crystal  case  theory  remark  quadrupole coupling C_Q of ⁶⁷Zn [MHz]
amorphous InGaZnO4 (cooled at 270 K/ps)  Zn atom (bonded to 4 O; 3.15 Å from the defect) at an O vacancy (charge +2; the missing O was bonded to 2 In and 2 Zn; nearest metals In at 2.4 Å, Zn at 2.4 Å, In at 2.4 Å, Zn at 2.5 Å and Zn at 3.2 Å)  LAK on r²SCAN geometries  such values missed their lab check; a learned potential made the glass  14.0